DFT results

compound & case & theory & remark & result \\
\hline
amorphous 4:1:1 indium-gallium-zinc oxide & O atom (bonded to 4 In; to 3 In without the defect; 3.51 Å from the defect) at an O vacancy (charge 0; the missing O was bonded to 3 In; nearest metals In at 1.5 Å, In at 2.3 Å, In at 2.8 Å, In at 3.8 Å and In at 3.9 Å) & HSE06 on r2SCAN geometries & such values missed their lab check; a learned potential made the glass; includes a lasting rearrangement of the glass & quadrupole coupling C_Q of ¹⁷O 3.17 MHz \\
amorphous GaZnO_x (Ga/Zn = 1/5) & O atom (bonded to 1 Ga and 3 Zn; 2.68 Å from the defect) at an O vacancy (charge 0; the missing O was bonded to 2 Ga and 1 Zn; nearest metals Ga at 1.5 Å, Ga at 1.5 Å, Zn at 2.1 Å, Zn at 3.0 Å and Zn at 3.4 Å) & HSE06 on r2SCAN geometries & such values missed their lab check; a learned potential made the glass & quadrupole coupling C_Q of ¹⁷O 2.79 MHz \\
amorphous InGaO_x (In/Ga = 1/2) & O atom (bonded to 2 In and 1 Ga at 1.86 to 2.35 Å), defect-free, melt-quenched sample 4 & r²SCAN & such values missed their lab check; a learned potential made the glass & quadrupole coupling C_Q of ¹⁷O 4.20 MHz; field-gradient asymmetry η 0.49 \\
amorphous Ga-Zn oxide (Ga:Zn = 5:1) & O atom (bonded to 3 Ga; 3.30 Å from the defect) at interstitial H (charge +1; as a hydroxyl; nearest metals Ga at 2.5 Å, Ga at 2.6 Å, Ga at 3.1 Å, Ga at 3.4 Å and Ga at 3.5 Å) & HSE06 on r2SCAN geometries & such values missed their lab check; a learned potential made the glass & quadrupole coupling C_Q of ¹⁷O 5.81 MHz \\
amorphous InGaO_x (In/Ga = 1/5) & O atom (bonded to 3 Ga; 3.18 Å from the defect) at interstitial H (charge -1; as H on metal; nearest metals Ga at 1.5 Å, In at 2.5 Å, Ga at 2.8 Å, Ga at 2.9 Å and Ga at 3.2 Å) & LAK on r2SCAN geometries & such values missed their lab check; a learned potential made the glass; usually not the lowest form at this charge & quadrupole coupling C_Q of ¹⁷O 4.88 MHz \\
amorphous 2:1:1 indium-gallium-zinc oxide & O atom (bonded to 2 In and 1 Zn; to 3 In and 1 Zn without the defect; 2.66 Å from the defect) at interstitial H (charge -1; as a hydroxyl; nearest metals Zn at 2.6 Å, In at 2.7 Å, In at 3.0 Å, In at 3.1 Å and In at 3.1 Å) & r²SCAN & such values missed their lab check; a learned potential made the glass; metals trap two of the electrons, and in HSE06 such forms are almost never as stable as charge +1; includes a lasting rearrangement of the glass & quadrupole coupling C_Q of ¹⁷O -3.73 MHz; field-gradient asymmetry η 0.86 \\
amorphous InGaO_x (In/Ga = 3/1) & O atom (bonded to 3 In and 1 Ga; 3.52 Å from the defect) at an O vacancy holding one H (charge +1; as H on metal; the missing O was bonded to 3 In and 1 Ga; nearest metals Ga at 2.0 Å, In at 2.1 Å, In at 2.2 Å, In at 2.4 Å and In at 3.6 Å) & r²SCAN & such values missed their lab check; a learned potential made the glass & quadrupole coupling C_Q of ¹⁷O -2.31 MHz; field-gradient asymmetry η 0.57 \\
amorphous GaZnO_x (Ga/Zn = 1/2) & O atom (bonded to 3 Zn; 3.53 Å from the defect) at an O vacancy (charge +2; the missing O was bonded to 1 Ga and 3 Zn; nearest metals Zn at 2.3 Å, Zn at 2.8 Å, Zn at 3.3 Å, Zn at 3.3 Å and Zn at 3.6 Å) & r²SCAN & such values missed their lab check; a learned potential made the glass; includes a lasting rearrangement of the glass & quadrupole coupling C_Q of ¹⁷O 5.72 MHz; field-gradient asymmetry η 0.48 \\
amorphous InGaO_x (In/Ga = 2/1) & O atom (bonded to 3 In at 2.07 to 2.14 Å), defect-free, melt-quenched sample 5 & r²SCAN & such values missed their lab check; a learned potential made the glass & quadrupole coupling C_Q of ¹⁷O 5.44 MHz; field-gradient asymmetry η 0.23 \\
amorphous GaZnO_x (Ga/Zn = 2/1) & O atom (bonded to 2 Ga and 1 Zn; 3.79 Å from the defect) at an O vacancy (charge 0; the missing O was bonded to 2 Ga and 1 Zn; nearest metals Ga at 1.4 Å, Zn at 1.7 Å, Ga at 1.8 Å, Zn at 3.3 Å and Ga at 3.5 Å) & HSE06 on r2SCAN geometries & such values missed their lab check; a learned potential made the glass & quadrupole coupling C_Q of ¹⁷O 5.55 MHz \\
amorphous 10:1:1 indium-gallium-zinc oxide & O atom (bonded to 3 In at 2.02 to 2.11 Å), defect-free, melt-quenched sample 5 & HSE06 on r2SCAN geometries & such values missed their lab check; a learned potential made the glass & quadrupole coupling C_Q of ¹⁷O 5.31 MHz \\
amorphous InZnO_x (In/Zn = 5/1) & O atom (bonded to 4 In at 2.16 to 2.39 Å), defect-free, melt-quenched sample 4 & r²SCAN & such values missed their lab check; a learned potential made the glass & quadrupole coupling C_Q of ¹⁷O 2.69 MHz; field-gradient asymmetry η 0.69 \\
amorphous In-Ga-Zn oxide (In:Ga:Zn = 3:1:1) & O atom (bonded to 2 In and 1 Ga; 3.98 Å from the defect) at an O vacancy with one H 2.8 Å away (charge -1; as H on metal; the missing O was bonded to 3 In and 1 Ga; the metals nearest to the vacant site are Ga at 1.4 Å, In at 2.0 Å, In at 2.5 Å, In at 3.6 Å and Ga at 3.9 Å) & r²SCAN & such values missed their lab check; a learned potential made the glass; metals trap two of the electrons, and in HSE06 such forms are almost never as stable as charge +1 & quadrupole coupling C_Q of ¹⁷O -2.97 MHz; field-gradient asymmetry η 0.67 \\
amorphous In-Ga oxide (In:Ga = 1:1) & O atom (bonded to 3 In; 3.47 Å from the defect) at an O vacancy with one H 2.4 Å away (charge -1; as H on metal; the missing O was bonded to 1 In and 2 Ga; the metals nearest to the vacant site are Ga at 1.3 Å, In at 1.9 Å, Ga at 2.2 Å, Ga at 3.6 Å and In at 3.6 Å) & HSE06 on r2SCAN geometries & such values missed their lab check; a learned potential made the glass; metals trap two of the electrons, and in HSE06 such forms are almost never as stable as charge +1 & quadrupole coupling C_Q of ¹⁷O 5.45 MHz \\
amorphous 1:3:2 indium-gallium-zinc oxide & O atom (bonded to 1 In, 2 Ga and 1 Zn; 3.58 Å from the defect) at an O vacancy (charge +2; the missing O was bonded to 3 Ga and 1 Zn; nearest metals Ga at 2.1 Å, Ga at 2.3 Å, Ga at 2.3 Å, Zn at 2.4 Å and Ga at 3.0 Å) & HSE06 on r2SCAN geometries & such values missed their lab check; a learned potential made the glass & quadrupole coupling C_Q of ¹⁷O 3.52 MHz \\
amorphous 2:1:3 indium-gallium-zinc oxide & O atom (bonded to 2 In and 1 Ga at 1.86 to 2.18 Å), defect-free, melt-quenched sample 7 & r²SCAN & such values missed their lab check; a learned potential made the glass & quadrupole coupling C_Q of ¹⁷O 4.03 MHz; field-gradient asymmetry η 0.44 \\
amorphous 3:2:1 indium-gallium-zinc oxide & O atom (bonded to 3 In and 1 Ga; 3.22 Å from the defect) at an O vacancy (charge 0; the missing O was bonded to 1 In, 2 Ga and 1 Zn; nearest metals Ga at 1.8 Å, In at 1.8 Å, Zn at 2.5 Å, Ga at 2.5 Å and Ga at 3.5 Å) & r²SCAN & such values missed their lab check; a learned potential made the glass & quadrupole coupling C_Q of ¹⁷O 2.33 MHz; field-gradient asymmetry η 0.43 \\
amorphous In-Ga-Zn oxide (In:Ga:Zn = 5:1:3) & O atom (bonded to 2 In and 2 Zn; 3.34 Å from the defect) at an O vacancy holding two H (charge 0; as two H on metals; the missing O was bonded to 2 In and 2 Zn; nearest metals In at 2.1 Å, Zn at 2.3 Å, In at 2.4 Å, Zn at 2.6 Å and Zn at 3.7 Å) & LAK on r2SCAN geometries & such values missed their lab check; a learned potential made the glass & quadrupole coupling C_Q of ¹⁷O 2.60 MHz \\
InGaZnO$_{4}$ quenched into the amorphous state at 270 K ps⁻¹ & O atom (bonded to 2 In and 1 Ga; 1.76 Å from the defect) at interstitial H (charge +1; as a hydroxyl; nearest metals Zn at 2.3 Å, Zn at 2.5 Å, Ga at 2.7 Å, Ga at 3.0 Å and In at 3.0 Å) & r²SCAN & such values missed their lab check; a learned potential made the glass & quadrupole coupling C_Q of ¹⁷O 4.10 MHz; field-gradient asymmetry η 0.65 \\
amorphous Ga$_{2}$O$_{3}$ (a-Ga$_{2}$O$_{3}$) & O atom (bonded to 3 Ga; 2.39 Å from the defect) at interstitial H (charge -1; as H on metal; nearest metals Ga at 1.7 Å, Ga at 1.9 Å, Ga at 2.8 Å, Ga at 3.2 Å and Ga at 3.3 Å) & r²SCAN & such values missed their lab check; a learned potential made the glass; usually not the lowest form at this charge & quadrupole coupling C_Q of ¹⁷O 3.89 MHz; field-gradient asymmetry η 0.73 \\
amorphous 1:3:6 indium-gallium-zinc oxide & O atom (bonded to 2 In and 2 Zn; 2.44 Å from the defect) at interstitial H (charge -1; as a hydroxyl; nearest metals Zn at 2.6 Å, Zn at 2.6 Å, Zn at 2.6 Å, Ga at 2.7 Å and Zn at 2.7 Å) & r²SCAN & such values missed their lab check; a learned potential made the glass; metals trap two of the electrons, and in HSE06 such forms are almost never as stable as charge +1; includes a lasting rearrangement of the glass & quadrupole coupling C_Q of ¹⁷O 3.89 MHz; field-gradient asymmetry η 0.29 \\
amorphous GaZnO_x (Ga/Zn = 1/1) & O atom (bonded to 1 Ga and 3 Zn; 3.87 Å from the defect) at an O vacancy holding one H (charge +1; as H on metal; the missing O was bonded to 2 Ga and 1 Zn; nearest metals Ga at 1.5 Å, Ga at 2.1 Å, Zn at 2.3 Å, Ga at 3.3 Å and Ga at 3.4 Å) & r²SCAN & such values missed their lab check; a learned potential made the glass; the sign means little, as η is near 1 & quadrupole coupling C_Q of ¹⁷O -2.77 MHz; field-gradient asymmetry η 0.99 \\
amorphous 2:3:1 indium-gallium-zinc oxide & O atom (bonded to 1 In and 2 Ga; 3.74 Å from the defect) at interstitial H (charge -1; as H on metal; nearest metals In at 2.0 Å, In at 2.0 Å, Ga at 2.6 Å, Zn at 3.2 Å and In at 3.3 Å) & LAK on r2SCAN geometries & such values missed their lab check; a learned potential made the glass; usually not the lowest form at this charge & quadrupole coupling C_Q of ¹⁷O 5.80 MHz \\
amorphous 3:1:2 indium-gallium-zinc oxide & O atom (bonded to 2 In and 1 Ga; 3.96 Å from the defect) at interstitial H (charge +1; as a hydroxyl; nearest metals Zn at 2.3 Å, Zn at 2.5 Å, Zn at 2.8 Å, Ga at 3.1 Å and Zn at 3.1 Å) & LAK on r2SCAN geometries & such values missed their lab check; a learned potential made the glass & quadrupole coupling C_Q of ¹⁷O 4.43 MHz \\